Simulation summary

formula, space group, case, theory, result
Ir2O3, R-3c, -, r²SCAN, ρ 13.06 g cm⁻³; decomposition energy (negative if stable) 375 meV per atom; cohesion energy 5.03 eV/atom
tetragonal SrCaHo₂Sb₂Se₂, No. 139, -, r²SCAN, ρ 6.15 g cm⁻³; decomposition energy (negative if stable) 86 meV per atom; DOS at the Fermi level 0.01 per eV per atom
rhombohedral Au₂TlAl₃, No. 166, -, r²SCAN, ρ 8.97 g cm⁻³; decomposition energy (negative if stable) 50 meV per atom; cohesion energy 3.61 eV/atom; DOS at the Fermi level 0.31 per eV per atom
tetragonal Tm₃TaPt₁₂, No. 123, -, r²SCAN, ρ 19.15 g cm⁻³; decomposition energy (negative if stable) -15 meV per atom; DOS at the Fermi level 0.44 per eV per atom
orthorhombic Sc₃Ge₂Sb, No. 59, -, r²SCAN+rVV10, ρ 5.31 g cm⁻³; decomposition energy (negative if stable) 50 meV per atom; cohesion energy 4.87 eV/atom; DOS at the Fermi level 0.40 per eV per atom
tetragonal Mn₂As, No. 129, -, r²SCAN, ρ 6.52 g cm⁻³; decomposition energy (negative if stable) -2 meV per atom; cohesion energy 3.47 eV/atom; DOS at the Fermi level 0.42 per eV per atom
tetragonal Mo₄Si₇, No. 116, -, r²SCAN, ρ 6.08 g cm⁻³; decomposition energy (negative if stable) 160 meV per atom; cohesion energy 5.32 eV/atom; DOS at the Fermi level 0.45 per eV per atom
tetragonal Ta₂CSe, No. 129, -, r²SCAN, ρ 11.78 g cm⁻³; decomposition energy (negative if stable) 169 meV per atom; cohesion energy 7.17 eV/atom; DOS at the Fermi level 0.42 per eV per atom
hexagonal CaAl₃, No. 194, -, r²SCAN+rVV10, ρ 2.42 g cm⁻³; decomposition energy (negative if stable) 75 meV per atom; cohesion energy 3.56 eV/atom; DOS at the Fermi level 0.48 per eV per atom
monoclinic ZnMo₂O₄, No. 15, -, r²SCAN+U, ρ 6.27 g cm⁻³
WNiB, Cmcm, no spin, r²SCAN, ρ 13.49 g cm⁻³; cohesion energy 6.55 eV/atom; DOS at the Fermi level 0.487 per eV per atom
orthorhombic TaNbSi, No. 62, -, r²SCAN, ρ 10.19 g cm⁻³; decomposition energy (negative if stable) 16 meV per atom; cohesion energy 6.99 eV/atom; DOS at the Fermi level 0.32 per eV per atom
rhombohedral KLa₃Te₄, No. 166, -, r²SCAN, ρ 5.48 g cm⁻³; decomposition energy (negative if stable) 6 meV per atom; cohesion energy 4.51 eV/atom; DOS at the Fermi level 0.47 per eV per atom
hexagonal Ti₂Mo₃N₆, No. 193, -, r²SCAN, ρ 6.95 g cm⁻³; cohesion energy 6.08 eV/atom; DOS at the Fermi level 0.52 per eV per atom
Tl2MgRh3O8, P63/mmc, -, r²SCAN, ρ 7.32 g cm⁻³; decomposition energy (negative if stable) 62 meV per atom; cohesion energy 4.35 eV/atom; DOS at the Fermi level 0.19 per eV per atom
rhombohedral MgSn(BO₃)₂, No. 148, -, r²SCAN+rVV10, ρ 4.57 g cm⁻³; decomposition energy (negative if stable) -34 meV per atom; cohesion energy 6.04 eV/atom
RbCu6O8, Pmmm, -, r²SCAN, ρ 4.69 g cm⁻³; decomposition energy (negative if stable) 35 meV per atom; cohesion energy 3.91 eV/atom; DOS at the Fermi level 0.22 per eV per atom
Ba2Sc8Ir5Cu3, I4/mmm, -, PBEsol, ρ 8.22 g cm⁻³; decomposition energy (negative if stable) 53 meV per atom; DOS at the Fermi level 0.52 per eV per atom
rhombohedral Ni₁₅OsIr₂Zn₂, No. 166, -, r²SCAN, ρ 11.59 g cm⁻³; decomposition energy (negative if stable) 37 meV per atom; cohesion energy 4.77 eV/atom; DOS at the Fermi level 1.01 per eV per atom
monoclinic LiNi₈Ga₃O₁₆, No. 5, -, r²SCAN, ρ 5.74 g cm⁻³; decomposition energy (negative if stable) 33 meV per atom; cohesion energy 4.74 eV/atom; DOS at the Fermi level 0.17 per eV per atom
monoclinic Sc₃Nb₃C₅, No. 8, -, r²SCAN, ρ 5.51 g cm⁻³; cohesion energy 7.07 eV/atom; DOS at the Fermi level 0.278 per eV per atom
orthorhombic BaSrMg₂Ta₂N₆, No. 59, -, PBEsol, ρ 6.97 g cm⁻³; decomposition energy (negative if stable) 34 meV per atom
trigonal PaS₂, No. 164, -, r²SCAN+rVV10, ρ 5.78 g cm⁻³; decomposition energy (negative if stable) 162 meV per atom; cohesion energy 6.11 eV/atom
tetragonal MgZnTiO₄, No. 91, -, r²SCAN, ρ 4.49 g cm⁻³; decomposition energy (negative if stable) -8 meV per atom; cohesion energy 5.54 eV/atom